rhombohedral CuPtBa2 (space group R3m, No. 160) by vdW-DF3-opt2 (remark: doubtful: it includes the strain energy of another functional's geometry) -> formation energy from the elements -0.4 eV/atom
triclinic Y6SbP2Se3 (space group P-1, No. 2), Br_P, 1 out of 6 by LDA (remark: doubtful: it includes the strain energy of another functional's geometry) -> substitution energy E_sub 0.8 eV